Calculated properties

Compound & Symmetry & Method & Result \\
\hline
Ba1 Co4 O7 Yb1 & No. 9 & r2SCAN+U & b-axis hole effective mass 3.7 mₑ; effective mass of holes at 8° to the a-axis 5.3 mₑ; m_h at 8° to the (001) plane normal 20 mₑ \\
Sr3MnHf2O9 & P-3m1 & r2SCAN+U & hole effective mass in the ab plane 2.1 mₑ; hole eff. mass (c direction) 2.2 mₑ \\
Cl6 K1 Rb1 Rh1 & No. 149 & r2SCAN+rVV10 & hole effective mass in the ab plane 16 mₑ; hole eff. mass (c direction) 6.5 mₑ \\
RbCuCl4 & P21/c & r2SCAN+rVV10 & m*_h,a 4.6 mₑ; effective mass of holes along c* 10 mₑ; b-axis hole effective mass 12 mₑ \\
Ba2 N3 V1 & No. 63 & r2SCAN & hole eff. mass (c direction) 4.0 mₑ; b-axis hole effective mass 4.8 mₑ; m*_h,a 5.0 mₑ \\
Cl6 Cs4 Sr1 & No. 167 & r2SCAN+rVV10 & hole effective mass in the ab plane 20 mₑ; hole eff. mass (c direction) 26 mₑ \\
K4ScNp3S8 & R-3m & r2SCAN+rVV10 & hole effective mass in the ab plane 0.84 mₑ; hole eff. mass (c direction) 16 mₑ \\
Cr1 Li4 O6 Ta1 & No. 5 & r2SCAN+U & m*_h,a 19 mₑ; b-axis hole effective mass 31 mₑ \\
In1 Rb3 S6 Y2 & No. 12 & r2SCAN+rVV10 & m*_h,a 1.3 mₑ; b-axis hole effective mass 1.3 mₑ; effective mass of holes along c* 5.2 mₑ \\
Li3ReH8 & I-42m & r2SCAN & hole effective mass in the ab plane 2.0 mₑ \\
Ca2CoIrO6 & P21/c & r2SCAN+U & b-axis hole effective mass 4.3 mₑ; hole effective mass at 15° from the c axis 8.5 mₑ; m* of holes at 15° from the normal to (100) 12 mₑ \\
K1 Na2 Ni1 O2 & No. 14 & r2SCAN & effective mass of holes at 10° to the a-axis 8.1 mₑ; m_h at 10° to the (001) plane normal 32 mₑ \\
BaI2·2H2O & No. 15 & r2SCAN & hole eff. mass (c direction) 0.48 mₑ; b-axis hole effective mass 2.6 mₑ; m_h* (⊥ bc plane) 46 mₑ \\
SnCl2·2H2O & No. 14 & r2SCAN+rVV10 & b-axis hole effective mass 3.8 mₑ; hole effective mass at 4° from the c axis 5.2 mₑ; m* of holes at 4° from the normal to (100) 14 mₑ \\
CaCrO4·H2O & No. 61 & r2SCAN & hole eff. mass (c direction) 8.8 mₑ; b-axis hole effective mass 11 mₑ; m*_h,a 18 mₑ \\
Ag6 Cl5 F1 & No. 12 & r2SCAN & effective mass of holes in the [10−1] direction 0.76 mₑ; b-axis hole effective mass 1.4 mₑ; effective mass of holes in the [101] direction 3.0 mₑ \\